Simulation summary

| crystal | space group | theory | magnetic moment [μB/atom] |
|---|---|---|---|
| F₈H₂KTc | #2 | r2SCAN+rVV10 | 0.17 |
| CuSn(BO3)2 | P-1 | r2SCAN | 0.00 |
| Ca₄PuSe₅ | #139 | r2SCAN+rVV10 | 0.00 |
| CdIn2NpCl8 | P2/m | r2SCAN+rVV10 | 0.00 |